Calculated properties

crystal, case, functional, separation of the aluminum and fluorine atoms between which the reaction forms a bond [Å], Mayer bond index of the Al-F bond that the reaction creates
association complex formed by NbF5 and AlH(CH3)2 in the gas phase before they exchange ligands to yield NbHF4 and Al(CH3)2F, singlet, ωB97X-D3(BJ), 1.79, 0.60